Computed values

We ran ωB97M-V/SMD//B3LYP-D4 with no outer waters on aqueous [Ru(H2PO4)2(H2O)4]⁺ (octahedral, doublet, ligand bound by 2 phosphoryl O, protonated at phosphoryl O ×4; ligand, in any protonation state: phosphate) and found that its lowest Wiberg bond order from Ru to the ligand's phosphoryl O is 0.45, its highest Wiberg bond order from Ru to the ligand's phosphoryl O is 0.51, its lowest Wiberg bond order from Ru to water is 0.33 and its highest Wiberg bond order from Ru to water is 0.37. When [Ru(P2O7)(H2O)4]⁻(aq) (octahedral, doublet, ligand bound by 2 phosphoryl O; ligand, in any protonation state: pyrophosphate) is calculated with ωB97M-V/SMD//B3LYP-D4 with no outer waters, the lowest Wiberg bond order from Ru to the ligand's phosphoryl O is 0.51, the highest Wiberg bond order from Ru to the ligand's phosphoryl O is 0.56, the lowest Wiberg bond order from Ru to water is 0.30 and the highest Wiberg bond order from Ru to water is 0.35.